| compound | system | functional | remark | result |
|---|---|---|---|---|
| (V_N + 2H) defect near the interface of Al₂SiO₅ with the GaN(0001) substrate | d = 1.5 Å into GaN, interface 1: Ga-polar GaN(0001)/Al₂SiO₅ | HSE06 | one site in one model; the passivant doesn't stay bonded at the defect; the defect moves or rebonds away from this site | M_tot (spin) for charge state +5 0.00 μB |
| a-In–Ga–Zn–O with cation ratio In:Ga:Zn = 5:1:6 | O atom (bonded to 3 In; 3.35 Å from the defect) at interstitial H (charge +1; as a hydroxyl; nearest metals In at 2.6 Å, In at 2.7 Å, In at 2.7 Å, Zn at 2.9 Å and Ga at 2.9 Å) | HSE06 on r2SCAN geometries | such values missed their lab check; a learned potential made the glass; includes a lasting rearrangement of the glass | ¹⁷O C_Q 5.51 MHz |
| the gas-phase ligand exchange GeH3CH2CH3 + Zn(C2H5)2 → GeH2(CH2CH3)2 + ZnH(C2H5) | - | transition-state theory with Eckart tunneling on PW6B95-D3(BJ)//ωB97X-D3(BJ) | not checked against measurements | log10 k at 100 °C (high-pressure limit, k in cm³ molecule⁻¹ s⁻¹) -34.8; log10 k at 200 °C (high-pressure limit, k in cm³ molecule⁻¹ s⁻¹) -30.8; log10 k at 300 °C (high-pressure limit, k in cm³ molecule⁻¹ s⁻¹) -28.2; log10 k at 400 °C (high-pressure limit, k in cm³ molecule⁻¹ s⁻¹) -26.3 |
| Si₃H₈* → SiH₃SiH₂SiH₂* + H* on the Si-terminated NiSi₂(111) surface with 1.7 PF₃/nm² preadsorbed | slab cell with a surface area of 1.15 nm² | RPBE//rev-vdW-DF2 | only an estimate, as no saddle converged; the reactant is unbound in this method, so this means little | activation energy from the adsorbed reactant 0.69 eV |